Calculated properties

According to r2SCAN+rVV10, the reaction P=O + NH3 → P(NH2)-OH of one molecule with one P=O bond in phosphorus-doped oxide (PSG) with 1 P per 8 Si (Si₃₂P₄O₇₄ cell) (at one 1.46 Å bond picked as typical, with the attacked P bonded to O at 1.46, O at 1.55, O at 1.57 and O at 1.58 Å, and the double bond's O to 1 P, with the molecule beside it, before it reacts) (remark: the glass is a bond-switching model; other bonds change too) has a distance from the attacked P to the double bond's O of 1.46 Å, a P(attacked)–N(molecule) distance of 3.52 angstrom, an interatomic distance between the reacting molecule's N and the migrating H of 1.02 angstrom and a distance from the double bond's O to the transferred H of 3.58 Å.